Simulation summary

At the rev-vdW-DF2 level, the (10-11) surface of Co2ZnSn4 in R-3m (10.8 Å film) (remark: doubtful: it includes the strain energy of another functional's geometry) shows a surface energy γ of 1.01 J/m². At the r²SCAN level, Er at the vanadium position in scheelite LuVO$_{4}$ (substitution level 1/8) shows a total magnetization of the cell of 5 μ_B and a largest atomic spin magnetic moment of 3.212 μ_B. At the HSE06 level, BiMnSe3 in P21/m shows a net magnetization of 0.76 μB/atom. At the r²SCAN level, W substituting for Al in B2 NiAl in Pm-3m (1 in 16) shows a lattice constant a of 2.875 Å, a mean distance between the dopant and its 8 nearest neighbours of 2.484 Å and a relative change in mean atomic volume of 1.313 %. According to PBEsol, the (010) face of Y$_{3}$CoTe in P2$_{1}$/m (thickness t = 5.8 Å) has a DOS within ~0.2 eV of E$_{F}$ of 1.034 states/eV per atom. At the mBEEF level, a neutral vanadium antisite on the Si site (6-fold site) in TaVSi in P$\bar{6}$2m (supercell of 27 atoms) (remark: doubtful) shows a DOS within ~0.4 eV of E$_{F}$ of 0.503 states/eV per atom, a DOS spin polarization near E$_{F}$ of -5.52 %, a total magnetization of the cell of 8.939 μ_B and a largest atomic spin magnetic moment of 1.318 μ_B. According to MS0, a neutral O interstitial defect in Ca$_{2}$ScPt$_{4}$Si$_{3}$ in C222 (vs. pure elements, 30 atoms/cell) (remark: doubtful: it includes the strain energy of another functional's geometry) has a formation energy of -3.12 eV. According to BEEF-vdW, MgTi$_{4}$O$_{8}$ in F$\bar{4}$3m has a theoretical E$_{g}$ of 0.00 eV.